Computed values

[r2SCAN+rVV10] Ge0.933Mg0.067Te [R3m], random alloy: E_f = -0.1 eV per atom
[r2SCAN with HSE06 band edges] GaInO4Zn [#160], Rh-for-In substitution: number of unpaired electrons per defect of charge +2 = 2, number of unpaired electrons per defect of charge +1 = 1, number of unpaired electrons per defect of charge 0 = 0.00
[r2SCAN+rVV10 with HSE06 band edges] Ga2TeS2 [Cc], N on S's site, site 4a at 0.03 0.41 0.11, in the growth that favours it most (remark: further charges may be stable): E_f(q = 0, EF = E_VBM) = 2.72 eV, E_f(q = -1, EF = E_VBM) = 2.98 eV
[HSE06] perovskite HfS3Sr [#62], H interstitial defect: charge-state transition level (+1/−1) referenced to the VBM = 2.20 eV, charge-state transition level (+1/−1) under the CBM = 0.12 eV
[r²SCAN] cubic NbO3Sr, dilute limit of Al doping (remark: it replaces Nb): solution energy at the solubility limit = 0.42 eV, solute-induced volume change = -10.4 Å³ per solute atom
[r2SCAN with HSE06 band edges] corundum-type Mg4Ta2O9 [P-3c1], interstitial O (remark: further charges may be stable): charge-state transition level (+2/+1) referenced to the VBM = 0.49 eV, charge-state transition level (+2/+1) under the CBM = 5.46 eV, charge-state transition level (+1/0) referenced to the VBM = 1.07 eV, charge-state transition level (+1/0) under the CBM = 4.88 eV, charge-state transition level (0/−2) referenced to the VBM = 3.09 eV, charge-state transition level (0/−2) under the CBM = 2.87 eV
[HSE06] InO [#139], vacant O site (remark: further charges may be stable): charge-state transition level (+2/0) referenced to the VBM = 1.42 eV, charge-state transition level (+2/0) under the CBM = 0.22 eV
[r2SCAN+rVV10 with HSE06 band edges] CdCu2GeSe2Te2 [#42], vacant Ge site: charge-state transition level (−2/−3) referenced to the VBM = 0.53 eV, charge-state transition level (−2/−3) under the CBM = 0.08 eV
[r²SCAN] SiC, Br migration by the interstitial mechanism, 3C, charge +1 (remark: r2SCAN's barrier changed by -0.31 eV from the smaller supercell to the larger, so it may not be converged in the cell's size; In r2SCAN a form with the displaced host atom further from the guest, or the host further rearranged, lies up to 0.4 eV below the lowest compact form; this method missed its lab check): 3D migration barrier = 1.43 eV
[HSE06] LaOSbZn [#129], Te-for-Sb substitution: charge-state transition level (+1/0) referenced to the VBM = 0.58 eV, charge-state transition level (+1/0) under the CBM = 0.00 eV
[r²SCAN] GdCu2O4 [C2/c]: nearest-neighbour bond length d(Cu–O) = 1.84 angstrom, nearest-neighbour bond length d(Gd–O) = 2.40 angstrom
[r2SCAN with HSE06 band edges] AuCuIn2S4 [#42], vacant S site, Wyckoff 8c, x = 0, y = 0.25, z = 0.1, in the chemical potential limit that most favors the defect (remark: further charges may be stable): defect formation energy E^f for a mid-gap Fermi level = 1.71 eV
[r²SCAN] PbTiO3 [P21/m], (001) surface, ending in O over O and Pb, from the bulk band edges: EA = 2.1 eV
[HSE06] monoclinic HfO2, complex of a N-for-O substitution and a S-for-O substitution (remark: N_O–S_O(+7) has rearranged away from the named sites; N_O–S_O(+7) may not be converged; the host may rearrange around N_O(+3); a level of N_O–S_O may be missing): pair binding energy ((N_O–S_O)[+7] formed from N_O[+3] + S_O[+4], isolated defects minus complex) = 1.21 eV
[r2SCAN with HSE06 band edges] MgS2Zn [#115], Al-for-Zn substitution, at the allowed chemical potentials that minimize its formation energy: E_f(q = +1, EF = E_VBM) = -2.42 eV, E_f(q = 0, EF = E_VBM) = 1.32 eV, E_f(q = -1, EF = E_VBM) = 5.44 eV
[HSE06] brannerite-type O6V2Zn, (1 0 0) slab, half a plane of Zn termination above O, from the bulk band edges: ionisation energy = 8.4 eV